Computed values

Crystal	Symmetry	Method	Static dielectric constant
PbZn3S4	P-43m	PBEsol	11.0
CsNaMgO2	C2/c	r2SCAN+D3(BJ)-ATM	10.1
Al2Te5	I4/m	PBEsol+D3(BJ)-ATM	23.7
Cs3Cd2Cl7	I4/mmm	r2SCAN+D3(BJ)	7.6